| Formula | Symmetry | Case | Theory | Remark | Result |
|---|---|---|---|---|---|
| aqueous Si-N bond scission in Si(OH)3-NHSiF3 (a cluster representing silicon nitride) by HF in the presence of H3O⁺ | - | 1 M pre-complexed etchant, +3 explicit H2O, associative route | r2SCAN-D4/SMD//B3LYP-D4 | this method missed its lab check; the change with temperature is unreliable; ωB97M-V's Si-N barriers are far below those from measured etch rates | log10 of the Eyring rate constant per bond (s⁻¹) at 80 °C and 1 M preassociated etchant 3.7 |
| amorphous Si3N4 surface with 4.3 NH2 nm⁻² and 4.3 NH nm⁻² | - | reaction [C5H7O2]* + Ru(chd)(CO)3 → [C5H7O2]Ru(chd)(CO)2* + CO (Ru(chd)(CO)3 = tricarbonyl(1,3-cyclohexadiene)ruthenium) at a full inhibitor layer of acetylacetone (enol) (bound by Hacac + NH2* → C5H7O2* + NH3; 3.4 per nm²), less one molecule per cell,, cell footprint 1.16 nm², gas pressure set to 10 Pa | transition-state theory on r2SCAN+rVV10 | not checked against measurements; a lower path may exist; from a constrained structure, not a true saddle; its edge-sharing tetrahedra may be unusually reactive; one patch of a glass that a learned potential made; the slab has a lower form; with estimated vibrations | Arrhenius activation energy at 250 °C, relative to the adsorbed state 1.86 eV; base-10 logarithm of the Arrhenius A factor for reaction from the adsorbed precursor state in s⁻¹ at 250 °C 13.4; log10(k/s⁻¹) from the adsorbed state at 250 °C -4.5; base-10 logarithm of the reverse rate coefficient in s⁻¹ at 250 °C 9.1; log10 of the reactive uptake coefficient at 250 °C -16.0 |
| β-gallia | - | gallium self-interstitial complexed with a substitutional carbon impurity at the oxygen site, +3 charge state, on the gallium site coordinated by 4 O at 1.84 to 1.87 Å and the oxygen site coordinated by 3 Ga at 1.84 to 1.94 Å | r²SCAN | such values missed their lab check | initial-state O 1s core-level binding-energy shift relative to the perfect crystal (single atom 3.5 Å from the defect center, lower value of the 2 inequivalent sites at that distance) 0.52 eV; initial-state chemical shift of the oxygen 1s binding energy, referenced to the perfect lattice, for the atom with the higher value of 2 distinct kinds lying 3.5 Å from the centre of the defect 1.69 eV; O 1s binding energy shift relative to defect-free bulk in the initial-state approximation (single atom 4.4 Å from the defect centre) 0.66 eV |
| surface monovacancy on fcc Ir(210) | - | extended 180-site supercell, bulk-truncated surface | PBEsol | not checked against measurements; this ideal face wouldn't be stable in equilibrium | formation energy referenced to the bulk -0.21 eV |
| monoclinic hafnium dioxide | P21/c, no. 14 | hydrogen interstitial complexed with a substitutional fluorine impurity at the oxygen site, 3-fold Hf-coordinated O site, mean distance 2.08 Å, total magnetic moment 0 μB for q = +2 and 1 μB for q = +1 | HSE06 | one charge is never the lowest (negative U); the pair isn't bound at some charges; such energies were too low in their lab check | E_abs for electron photoemission to the conduction band from q = +1 (vertical) 1.42 eV |
| adsorbate-free Ru(0001) against model SiOCH (methylated a-SiO2, 2.8 Si-bound CH3 and 1.4 OH per square nanometre) | - | initial uptake of RuO4 after the inhibitor butylamine (100 Pa; a layer with a one-molecule gap in each cell wherever it stays), precursor supplied at 10 Pa | transition-state theory on optB88-vdW//r2SCAN+rVV10 (no better than guessing on published processes) | r2SCAN+rVV10 missed its lab check on sticking probabilities; first steps on ideal surfaces, not a film's selectivity; one patch of a glass that a learned potential made; the slab may have a lower form; this approach missed its lab check on selectivity; uptake on Ru(0001) may be too high; uptake on SiOCH may be too low | base-10 logarithm of the uptake rate on Ru(0001) relative to SiOCH at 150 °C 12.0; base-10 logarithm of the uptake rate on Ru(0001) relative to SiOCH at 250 °C 10.5; base-10 logarithm of the uptake rate on Ru(0001) relative to SiOCH at 350 °C 9.5 |
| monoclinic indium gallium zinc oxide | P2/m, no. 10 | oxygen vacancy defect complexed with a substitutional lithium impurity at the zinc site, Ga and Zn ordered in rows, charge 0, spin 1/2, on the O site with 3 In and 1 Zn at a mean 2.12 Å, about Cs symmetry, nucleus: Ga with 5 O at 1.86 to 2.14 Å, 3.61 Å from the atom with the most spin, mean of 2 alike | HSE06 | this charge is never the stable one; the isotropic part lacks core polarization | ⁶⁹Ga isotropic hyperfine coupling 60.3 MHz; ⁶⁹Ga anisotropic hyperfine parameter b (A∥ = a + 2b) 1.57 MHz |
| gas-phase dissociative electron attachment e⁻ + SiMe(OMe)2 → Si(OMe)2 + CH3⁻ | - | - | ωB97M-V//ωB97X-D3(BJ) | not checked against measurements | thermochemical onset at 0 K 1.50 eV |
| gas-phase dissociative electron attachment e⁻ + GeCl2(NCMe) → GeCl2⁻ + MeCN | - | NCMe: acetonitrile | ωB97M-V//ωB97X-D3(BJ) | not checked against measurements | thermochemical onset at 0 K -0.94 eV |
| GaN:Cd (P6_3mc, N_Cd = 9.2×10²⁰ cm⁻³, substitutional on 2.08% of the Ga sublattice) | - | non-SOC calculation, ordered array of neutral impurities, host at its undoped r2SCAN lattice constants | r²SCAN | the same calculation in HSE06 missed its lab check | Drude optical mass parallel to c for the rigid valence bands of the undoped host with the same number of holes 1.48 m_e; optical effective mass in the plane normal to c of the pure host with the Fermi level rigidly shifted to give the same hole density 1.44 m_e |
| the gas-phase abstraction Cu(dmap)2 + H → Cu(CH3N(CH2)CH2CH(CH3)O)(dmap) + H2 | - | dmap: 1-dimethylamino-2-propoxide | transition-state theory with Eckart tunneling on r2SCAN-D4//ωB97X-D3(BJ) | not checked against measurements; spin-contaminated | decadic logarithm of the reaction rate constant in cm³ per molecule per second at 100 °C in the high-pressure limit -8.7; decadic logarithm of the reaction rate constant in cm³ per molecule per second at 200 °C in the high-pressure limit -8.7; decadic logarithm of the reaction rate constant in cm³ per molecule per second at 300 °C in the high-pressure limit -8.9; decadic logarithm of the reaction rate constant in cm³ per molecule per second at 400 °C in the high-pressure limit -9.1 |
| Si(100)-(2×1), with one F on each dimer atom | - | C atom (in C2H5; bonded to 2 H and C, and to Si of the surface) of reacted GaEt3 (split into C4H10FGa (with F from the slab, with no bond to the surface) and C2H5 (on Si)), coverage 0.85 per nm² | r2SCAN+rVV10 | other products may be lower | shortest C–H bond 1.09 Å; largest bonded C–H distance 1.10 Å; carbon–carbon bond length 1.53 Å; C(adsorbate)-Si(surface) bond distance 1.89 Å; Δz above the uppermost heavy atom of the adsorbate-free surface 0.3 Å |
| a shorted capacitor of tetragonal (P4mm) PbTiO3 (001) between RuO2-ended SrRuO3(001) electrodes | - | 13 cation planes thick, ending in PbO, cubic perovskite SrRuO3 strained to fit the film, abrupt single-domain model | r2SCAN+rVV10 | not checked against measurements; a band edge is near the Fermi level in r2SCAN+rVV10, so carriers may spill into the film | out-of-plane polarization of the mid-film structure, evaluated at zero field 58.7 μC/cm²; electric flux density at the center of the film 56.1 μC/cm² |
| bare NiAl(110) versus amorphous HfO2 with 6.7 OH per nm² | - | initial uptake of MoO2Cl2 with no inhibitor, precursor supplied at 10 Pa | transition-state theory on rev-vdW-DF2//r2SCAN+rVV10 (no better than guessing on published processes) | this method missed its lab check on sticking probabilities; first steps on ideal surfaces, not a film's selectivity; one patch of a glass that a learned potential made; the limits are for a further step that takes 1 s or no time; this approach missed its lab check on selectivity; uptake on NiAl(110) may be too high | lower limit of log10 of the uptake rate on NiAl(110) over that on HfO2 at 400 °C -1.1; lower limit of log10 of the uptake rate on NiAl(110) over that on HfO2 at 550 °C -3.7; upper limit of log10 of the uptake rate on NiAl(110) over that on HfO2 at 400 °C 0.1; upper limit of log10 of the uptake rate on NiAl(110) over that on HfO2 at 550 °C 0.4 |
| amorphous SiO2 surface bearing 4.1 OH groups per nm² | - | reaction [C2H3O2]* + Ru(acac)3 → acac* + [C2H3O2]Ru(acac)2 (Ru(acac)3 = tris(acetylacetonato)ruthenium) at a full inhibitor layer of acetic acid (bound by AcOH + OH* → C2H3O2* + H2O; 3.4 per nm²), less one molecule per cell,, A = 1.45 nm² per cell | rev-vdW-DF2//r2SCAN+rVV10 | not checked against measurements; crowded by its periodic images; one patch of a glass that a learned potential made; the slab has a lower form | activation barrier relative to the adsorbed state 2.23 eV |
| monoclinic (P21/c) Hf0.5Zr0.5O2 with Mn on 3.12% of the cation sites and compensating vacancies on 1.56% of the O sites | - | stress-free, one quasi-random Zr16Hf15MnO63 cell | HSE06 on r2SCAN+rVV10 geometries | not checked against measurements | energy difference from the polar Pca2_1 phase, E − E(Pca2_1) -65.0 meV per formula unit |
| hydroxylated bixbyite In2O3(111), with 3.4 bridging OH per nm² | - | C atom (in C6H6N; bonded to H and 2 C; one of 5 alike) of the adsorbed product of the step OH* + aniline → NHPh* + H2O, coverage 0.56 per nm² | HSE06 ΔSCF on r2SCAN+rVV10 geometries | the product may have lower forms | C 1s core-electron binding energy (CEBE) from the adsorbate-free substrate's vacuum level on a scale anchored to one measured line 288.60 eV |
| AlN in the B4 (wurtzite) structure | - | (0001) epitaxial film, biaxial strain of -2%, spatially uniform P reversal passing through hexagonal BN-like layers | LDA | the same calculation in r2SCAN+rVV10 missed its lab check; real films switch at far lower fields | intrinsic coercive field from max. dE/dP along the path, forward switching 48.0 MV/cm; intrinsic coercive field from the maximum slope of the switching path, backward 48.1 MV/cm |
| Si–Si bond cleavage in the silicon cluster model Si(SiH3)F2-SiH3 by aqueous HO2⁻ with the O–O bond left intact | - | 3 additional explicit water molecules, 1 M etchant, associative mechanism | PBE0-D3(BJ)/SMD//B3LYP-D4 | this method missed its lab check | relative Gibbs energy of the pre-reactive complex (25 °C, separated reactants as zero) 26.0 kJ/mol; ΔG of the adduct intermediate with respect to the separate reactants at 25 °C -42.5 kJ/mol; Gibbs energy of the second transition state relative to the separated reactants (Si-O forms, Si-Si breaks and H transfer, 25 °C) 17.5 kJ/mol; product-complex free energy at 25 °C, referenced to the free reactants -127.6 kJ/mol |
| zinc-blende SiGe | - | silicon self-interstitial, ordered alloy, total magnetic moment 1 μB for q = +1 and 0 μB for q = 0 | r²SCAN | one charge is never the lowest (negative U); one vibration describes it poorly; one charge would lose its carrier to a band; from an extrapolated curve; such values missed their lab check | S (q = +1, from the q = 0 geometry) 29 |
| free pair of neutral cesium and osmium atoms | - | positive sign corresponds to δ+ on Os, lowest electronic state obtained | scalar-relativistic r2SCAN | - | dipole at 0.9 Å internuclear separation 3.34 D; dipole at 1 Å internuclear separation -0.64 D; dipole at 1.1 Å internuclear separation -1.92 D; dipole at 1.2 Å internuclear separation -1.20 D; dipole at 1.3 Å internuclear separation -0.54 D; dipole at 1.4 Å internuclear separation -0.42 D |
| acetic acid adsorbed on hydroxylated α-Al2O3(0001), with 15.3 bridging OH per nm² | - | molecularly adsorbed at 0.73 per nm² | RPBE-D3//r2SCAN+rVV10 | not checked against measurements | adsorption energy E_ads (negative = exothermic) -0.93 eV |
| the Σ3 (77-5)/(-1 -1 11)[1-10] asymmetric tilt grain boundary in rock-salt MgO | - | - | r²SCAN | a lower structure may exist | r_min(Mg–Mg) 2.57 Å; shortest Mg-O distance 1.87 Å; r_min(O–O) 2.74 Å |
| the gas-phase addition Ta((CH3)3CN)(N(CH3)2)3 + N2H4 → Ta((CH3)3CNH)(N(CH3)2)3(NH2NH) | - | - | ωB97X-D3(BJ) | - | entropy change of the reaction at 298 K and 1 bar -197.9 J/(mol K); ZPE correction to ΔH_rxn 8.7 kJ/mol |